DFT results

Task: estimate the finite-field PBEsol result for those unreacted N-H bonds that were held in place (14 per cell) around the step N-H* + SiMe3(NMe2) → N-SiMe3* + HNMe2 on α-cristobalite SiO2(101) with a surface NH2 density of 4.9 nm⁻² (1.6 nm² surface cell) (remark: not checked against measurements; one of several forms of this termination; each bond is taken as a local mode).
Answer: sum of the infrared intensities of their stretching vibrations before the step, for light polarized along the surface normal 57 km/mol